Calculated properties

| Formula | Symmetry | Case | Method | Calculated E$_{gap}$ [eV] |
|---|---|---|---|---|
| caesium hexachloroantimonate | #148 | -1.2% biaxial strain in the (0001) plane | HSE06 | 3.35 |